Crystal & Symmetry & System & Functional & Result \\
\hline
Cs2K2CdP2 & R-3m & - & SevenNet-l3i5 (machine-learned potential) & ΔE$_f$ -0.36 eV atom⁻¹ \\
BaPdSbO₆ (112̄0) surface & P312, trigonal & 7.9 Å film & DFT (r2SCAN) & mean density of states in a window of roughly ±0.2 eV centred on E$_F$ 0.515 states/eV per atom \\
ZrSe$_2$ & P6$_3$mc & Te substitutional on Se (site 2 of 2), substitution level 1/16 & r²SCAN+D3(BJ) & length of lattice vector a 3.805 Å; lattice parameter c 12.61 Å; average distance from the dopant site to its 3 nearest neighbors 2.899 Å; atomic volume change ΔΩ/Ω$_0$ 1.684 % \\
Ti2TaNbC3 & R3m & (11-20) surface, 6.2 Å film & r²SCAN+SOC & mean density of states in a window of roughly ±0.2 eV centred on E$_F$ 0.574 states/eV per atom \\
(10$\bar{1}$1) BaMg$_2$Ag$_2$Ga$_2$ surface & R$\bar{3}$m & slab thickness = 7.8 Å & optB88-vdW & mean density of states in a window of roughly ±0.2 eV centred on E$_F$ 0.542 states/eV per atom \\
(110) ordered LaIn$_{0.5}$Ga$_{0.5}$ surface & P4/mmm & slab thickness = 8.0 Å & hybrid DFT (HSE06) & workfunction 3.40 eV \\
CaAl$_2$O$_4$ & P2$_1$/m & - & DSH & computed widest gap in the density of states around E$_F$ 8.720 eV; computed energy gap between occupied and unoccupied states 8.720 eV \\
(11$\bar{2}$0) LaZrSbO$_6$ surface & P312 & slab thickness = 8.1 Å & DFT (PBEsol) & ionisation energy 6.67 eV \\
Hf$_2$NbC$_3$ & P$\bar{3}$m1 & Zr substitutional on Nb, substitution level 1/4 & hybrid DFT (HSE06) & mean density of states in a window of roughly ±0.4 eV centred on E$_F$ 0.173 states/eV per atom \\
Sr3SiS & Imma & - & vdW-DF & mean atomic volume 35.9 Å^3/atom \\
Ti3InAl2 & P4/mmm & - & hybrid DFT (HSE06) & computed bandgap 0.00 eV \\
MgRu$_2$Al$_3$ & P4/mmm & - & DFT (r2SCAN) & mean density of states in a window of roughly ±0.2 eV centred on E$_F$ 0.200 states/eV per atom \\
B$_5$P$_2$AsBi$_2$ & P1 & - & DFT (r2SCAN) & reciprocal of the direction-averaged inverse hole effective mass 0.326 m₀; Hill shear modulus 113.9 GPa; VRH Young's modulus 261.4 GPa; ν$_{VRH}$ 0.148; v$_L$ (polycrystal) 6.411 km s⁻¹; polycrystalline transverse sound velocity 4.121 km s⁻¹ \\
(110) Au$_4$Ag$_7$Sb surface & C2/m & slab thickness = 11.2 Å & MS1 & workfunction 4.55 eV \\
MoPt$_4$ & C2/m & Zn substitutional on Pt, substitution level 1/24 & DFT (PBEsol) & mean density of states in a window of roughly ±0.4 eV centred on E$_F$ 0.779 states/eV per atom \\
Y2SiSe & P4/mmm & neutral Y vacancy (next to 4 Se and 2 Si), 32-atom cell, from the pure elements & r²SCAN+SOC & defect formation energy 4.18 eV \\